| Crystal | Space group | Theory | Principal EFG component Vzz at the Fe site [×10²¹ V/m²] | EFG asymmetry parameter η at the Fe site | Principal EFG component Vzz at the Sb site [×10²¹ V/m²] | EFG asymmetry parameter η at the Sb site | Absolute value of the nuclear quadrupole coupling constant of antimony [MHz] | max. NQR freq. (Sb) [MHz] |
|---|---|---|---|---|---|---|---|---|
| Sc₄FeSb | C2/c, No. 15 | r2SCAN | -2.74 | 0.32 | 11.0 | 0.30 | 144 | 42.5 |